DFT results

compound	symmetry	system	functional	remark	result	experimental value
Be5O4S	R3m	Se substituting for S, 1 in 4	MACE-MPA-0 (machine-learned potential)	-	energy of substitution 1.68 eV	-
Sn2AsP	#123	-	DFT-r2SCAN	-	vt (polycrystal) 2.473 km/s; Debye temperature from elastic wave velocities 290.3 K	-
GeO2	#155	-	rSCAN	doubtful: it includes the strain energy of another functional's geometry	heat of formation -1.72 eV atom⁻¹	GeO2 (phase not stated): formation enthalpy -538 kJ/mol (298 K)
Mg2Cd2SeTe3	C2	-	DFT-PBEsol	-	heat of formation -0.67 eV atom⁻¹	-
Cs2FI	P4/mbm	(100) surface, 17.4 Å film	DFT-HSE06	-	ionization energy 3.93 eV	-
BiLiO3	#167	-	AM05	-	V/N 12.1 Å³/atom	-
Hf6C5	#12	-	DFT-PBEsol	-	mean density of states in a window of roughly ±0.4 eV centred on EF 0.228 states/eV per atom	-
GaInN2	#115	Ga-site Ge, 1-in-8 doping, with -2% equibiaxial strain parallel to (001)	DFT-PBE	-	length of lattice vector a 3.312 angstrom; cell parameter along the c axis 4.967 angstrom; ⟨d⟩ from the doped site to its 4 NNs 1.916 angstrom; lattice volume change on a per-atom basis 0.496 %	-
Pb2Al2La	#164	(10-11) facet, 10.9 Å slab	DFT-PBE	-	workfunction 3.74 eV	-
Ga2Sr	#191	neutral missing Ga atom, calculated in a cell of 24 atoms	BLYP	-	mean density of states in a window of roughly ±0.4 eV centred on EF 0.469 states/eV per atom	-
Ge2SiC	#156	-	SevenNet-l3i5 (machine-learned potential)	doubtful: it relaxed to a cell whose proportions differ from the given one's by over 8%	heat of formation 0.48 eV atom⁻¹	-
Zr3HfO8	#71	(001) facet, 6.9 Å slab	DFT-r2SCAN	-	theoretical Eg^dir 4.287 eV	-
CoNi2B3	C2/m	-	DFT-PBE	-	average nearest-neighbor distance around Co (CN = 7) 2.133 angstrom	-
NiCoSi4	#59	Co-site Zn, on 1 of 4 sublattice sites	PET-OMat-S (machine-learned potential)	-	energy of substitution 3.19 eV	-
NiPdGeSi	#11	(001) facet, 18.0 Å slab	DFT (LDA)	-	mean density of states in a window of roughly ±0.2 eV centred on EF 0.363 states/eV per atom	-
Nb3Te4	#176	(0001) facet, 3.6 Å slab	r²SCAN+rVV10	doubtful: it includes the strain energy of another functional's geometry	specific surface energy 0.58 J/m2	-